Crystal & Symmetry & Case & Functional & Result \\
\hline
K2AgSbO4 & I-4 & - & DSH & calculated band gap 4.30 eV \\
N4 Ti4 Zr1 & I4/m, no. 87 & -4.5% biaxial strain parallel to (001) & GFN1-xTB (tight binding) & energy relative to the unstrained cell 42.52 meV/atom; mean in-plane stress, positive in tension -17.00 GPa \\
Al1 Ir1 Ru1 Ta1 & Pmmm, no. 47 & - & GGA-PBEsol & bulk modulus 262 GPa \\
Al1 B1 N2 & Cm, no. 8 & at 1.5 GPa & optB88-vdW & volume 9.0 Å³ per atom \\
K2 Li4 P1 Sb1 & Pmm2, no. 25 & - & PBEsol+D4 & mean electron mass 0.29 electron masses \\
Ru3WO8 & Immm & - & r²SCAN & energy of formation -1.47 eV per atom \\
Cu1 In1 Mn2 S4 & I$\bar{4}$2m, no. 121 & - & r²SCAN & energy of formation -0.91 eV per atom \\
CGe13 & I-4m2 & - & PET-OMat-S (machine-learned potential) & lowest optical phonon at the zone centre (negative if imaginary) 47.86 cm⁻¹; mean lattice thermal conductivity at 300 K 14.51 W/(m K); lattice thermal conductivity across the c axis at 300 K 16.75 W/(m K); mean lattice thermal conductivity at 300 K with a single isotope of each element 15.53 W/(m K) \\
Cu3Au-type MnPt$_3$ & - & +1.6% biaxial strain parallel to (110) & PET-OMat-S (machine-learned potential) & lowest optical phonon at the zone centre (negative if imaginary) 104.6 cm⁻¹ \\
Ga1 In3 Lu1 N5 & R3m, no. 160 & - & GGA-PBEsol & volume 14.8 Å³ per atom \\
Ge1 Si3 & P$\bar{6}$m2, no. 187 & -3% biaxial strain parallel to (0001) & PBEsol on HSE06 bands + SOC & electron mobility at 300 K (mean over directions) 389.6 cm²/(V s); electron mobility at 300 K (in the strained plane, on average) 337.8 cm²/(V s); electron mobility at 300 K (normal to the strained plane) 493.1 cm²/(V s); hole mobility at 300 K (normal to the strained plane) 1420 cm²/(V s) \\
Mg5 Se2 Te4 Zn1 & P3m1, no. 156 & - & r2SCAN+SOC & hole mass (harmonic mean over directions) 0.374 m_e \\
Cd1 Mg3 O4 & Imm2, no. 44 & - & GGA-PBEsol & hole mass (harmonic mean over directions) 1.968 m_e; shear modulus (Hill average) 46.07 GPa; Young's modulus (Hill average) 123.2 GPa; Poisson's ratio (Hill average) 0.337; longitudinal speed of sound in a polycrystal 6.656 km/s \\
Ba2 Cu2 In1 & Immm, no. 71 & - & rev-vdW-DF2 & energy of formation -0.19 eV per atom \\
Hg3 Se1 Te5 Zn3 & Pmm2, no. 25 & - & PBE0 & calculated band gap 1.40 eV \\
Ba2 Bi1 K2 Sb1 & P$\bar{4}$m2, no. 115 & -0.75% biaxial strain parallel to (100) & vdW-DF3-opt2 & calculated smallest direct gap 0.830 eV \\